DFT results

* SrCoPdGe₂ (I4̄m2, No. 119): r²SCAN Co 3d orbital occupancy per atom 7.8, normalized first moment of the occupied Co 3d projected density of states about E_F -2.10 eV, Pd 4d orbital occupancy per atom 9.3, normalized first moment of the occupied Pd 4d projected density of states about E_F -3.76 eV, Ge 4s orbital occupancy per atom 1.6, normalized first moment of the occupied Ge 4s projected density of states about E_F -8.79 eV
* BaScZn4 (P6/mmm): r²SCAN Ba 5p orbital occupancy per atom 6.0, normalized first moment of the occupied Ba 5p projected density of states about E_F -14.03 eV, Sc 3d orbital occupancy per atom 2.3, normalized first moment of the occupied Sc 3d projected density of states about E_F -1.60 eV, Zn 3d orbital occupancy per atom 10, normalized first moment of the occupied Zn 3d projected density of states about E_F -7.22 eV
* Ta₄ZnGa (P4/mcc, No. 124): r²SCAN Ta 5d orbital occupancy per atom 4.1, normalized first moment of the occupied Ta 5d projected density of states about E_F -2.01 eV, Zn 3d orbital occupancy per atom 9.9, normalized first moment of the occupied Zn 3d projected density of states about E_F -7.45 eV, Ga 4s orbital occupancy per atom 1.0, normalized first moment of the occupied Ga 4s projected density of states about E_F -7.53 eV
* ordered ZrAs₀.₅P₀.₅ (R3m, No. 160): r²SCAN P 3p orbital occupancy per atom 3.7, normalized first moment of the occupied P 3p projected density of states about E_F -4.21 eV
* C₈H₁₃NO₃ (P1̄, No. 2): r2SCAN+rVV10 N 2p orbital occupancy per atom 3.2, occupied N 2p band center relative to the valence band maximum -3.25 eV
* C₁₀H₆Br₄Cl₂HgN₂ (P4̄b2, No. 117): r2SCAN+rVV10 H 1s orbital occupancy per atom 0.7, occupied H 1s band center relative to the valence band maximum -6.05 eV, Br 4p orbital occupancy per atom 5.0, occupied Br 4p band center relative to the valence band maximum -2.21 eV, Cl 3p orbital occupancy per atom 5.7, occupied Cl 3p band center relative to the valence band maximum -1.28 eV
* Heusler TbPd₂Sn: r²SCAN Sn 5p orbital occupancy per atom 2.9, normalized first moment of the occupied Sn 5p projected density of states about E_F -3.03 eV
* BiAuOS (P21): r²SCAN O 2p orbital occupancy per atom 5.0, occupied O 2p band center relative to the valence band maximum -3.88 eV, S 3p orbital occupancy per atom 4.7, occupied S 3p band center relative to the valence band maximum -2.83 eV
* La6PdSn2 (P-62m): r²SCAN Sn 5s orbital occupancy per atom 1.4, normalized first moment of the occupied Sn 5s projected density of states about E_F -6.93 eV, Sn 5p orbital occupancy per atom 2.9, normalized first moment of the occupied Sn 5p projected density of states about E_F -1.61 eV
* NaVTeO₅ (P2₁/c, No. 14): r²SCAN O 2p orbital occupancy per atom 4.9, occupied O 2p band center relative to the valence band maximum -2.45 eV
* C₅H₅BrCuIN₂ (P2₁/c, No. 14): r2SCAN+rVV10 Cu 3d orbital occupancy per atom 9.8, occupied Cu 3d band center relative to the valence band maximum -1.31 eV, C 2p orbital occupancy per atom 2.4, occupied C 2p band center relative to the valence band maximum -6.11 eV, N 2p orbital occupancy per atom 3.5, occupied N 2p band center relative to the valence band maximum -6.10 eV
* KTlAgCl₆ (C2, No. 5): r2SCAN+rVV10 K 3p orbital occupancy per atom 6.0, occupied K 3p band center relative to the valence band maximum -11.77 eV, Tl 6s orbital occupancy per atom 1.0, occupied Tl 6s band center relative to the valence band maximum -6.31 eV, Tl 6p orbital occupancy per atom 1.3, Ag 4d orbital occupancy per atom 9.5
* ordered In₀.₅Ga₀.₅ (P2₁/m, No. 11): r²SCAN In 5s orbital occupancy per atom 1.2, normalized first moment of the occupied In 5s projected density of states about E_F -4.69 eV, In 5p orbital occupancy per atom 1.6, normalized first moment of the occupied In 5p projected density of states about E_F -3.92 eV, Ga 4s orbital occupancy per atom 1.2, normalized first moment of the occupied Ga 4s projected density of states about E_F -5.77 eV
* CaZn₂ (Fd3̄m, No. 227): r²SCAN Zn 3d orbital occupancy per atom 10, normalized first moment of the occupied Zn 3d projected density of states about E_F -7.30 eV
* Fe2As (P4/nmm): r²SCAN Fe 3d orbital occupancy per atom 6.7, normalized first moment of the occupied Fe 3d projected density of states about E_F -2.79 eV, As 4s orbital occupancy per atom 1.7, normalized first moment of the occupied As 4s projected density of states about E_F -11.98 eV, As 4p orbital occupancy per atom 4.0, normalized first moment of the occupied As 4p projected density of states about E_F -4.38 eV
* BiGaTeO₆ (P3̄1c, No. 163): r²SCAN Bi 6s orbital occupancy per atom 1.9, occupied Bi 6s band center relative to the valence band maximum -8.33 eV, Bi 6p orbital occupancy per atom 1.2, occupied Bi 6p band center relative to the valence band maximum -4.35 eV, Ga 4s orbital occupancy per atom 0.5, occupied Ga 4s band center relative to the valence band maximum -6.47 eV
* Sc₂HfGaC (P4/mmm, No. 123): r²SCAN Sc 3d orbital occupancy per atom 1.8, normalized first moment of the occupied Sc 3d projected density of states about E_F -2.33 eV, Hf 5d orbital occupancy per atom 2.9, normalized first moment of the occupied Hf 5d projected density of states about E_F -2.59 eV, Ga 4s orbital occupancy per atom 1.2, normalized first moment of the occupied Ga 4s projected density of states about E_F -6.66 eV
* double perovskite Gd₂ZnTiO₆: r²SCAN Ti 3d orbital occupancy per atom 2.0, occupied Ti 3d band center relative to the valence band maximum -3.06 eV, O 2p orbital occupancy per atom 5.0, occupied O 2p band center relative to the valence band maximum -2.14 eV
* HfPdIn (P6̄2m, No. 189): r²SCAN In 5p orbital occupancy per atom 2.4, normalized first moment of the occupied In 5p projected density of states about E_F -3.15 eV
* Na₂PbUF₈ (Pmmm, No. 47): r2SCAN+U Pb 6s orbital occupancy per atom 1.9, occupied Pb 6s band center relative to the valence band maximum -5.47 eV, Pb 6p orbital occupancy per atom 0.7, occupied Pb 6p band center relative to the valence band maximum -4.49 eV, U 6d orbital occupancy per atom 1.1, occupied U 6d band center relative to the valence band maximum -5.73 eV
* Cu₈AuSe₆ (R3̄, No. 148): r²SCAN Cu 3d orbital occupancy per atom 9.7, normalized first moment of the occupied Cu 3d projected density of states about E_F -2.74 eV, Au 5d orbital occupancy per atom 9.5, normalized first moment of the occupied Au 5d projected density of states about E_F -4.35 eV, Se 4p orbital occupancy per atom 4.7, normalized first moment of the occupied Se 4p projected density of states about E_F -3.66 eV
* Cs₃Mn₂Cl₂F₅ (I4/mmm, No. 139): r2SCAN+U Cs 5p orbital occupancy per atom 6.0, occupied Cs 5p band center relative to the valence band maximum -6.03 eV, Mn 3d orbital occupancy per atom 5.1, occupied Mn 3d band center relative to the valence band maximum -1.85 eV, Cl 3p orbital occupancy per atom 5.7, occupied Cl 3p band center relative to the valence band maximum -1.44 eV
* ZnGa₈Al₂ (P4/mmm, No. 123): r²SCAN Zn 3d orbital occupancy per atom 9.9, normalized first moment of the occupied Zn 3d projected density of states about E_F -8.10 eV, Ga 4s orbital occupancy per atom 1.2, normalized first moment of the occupied Ga 4s projected density of states about E_F -5.50 eV, Ga 4p orbital occupancy per atom 2.0, normalized first moment of the occupied Ga 4p projected density of states about E_F -4.27 eV
* Sc4IrPd2Zn (R-3m): r²SCAN Sc 3d orbital occupancy per atom 1.9, normalized first moment of the occupied Sc 3d projected density of states about E_F -2.35 eV, Ir 5d orbital occupancy per atom 8.1, normalized first moment of the occupied Ir 5d projected density of states about E_F -2.95 eV, Pd 4d orbital occupancy per atom 9.3, normalized first moment of the occupied Pd 4d projected density of states about E_F -3.66 eV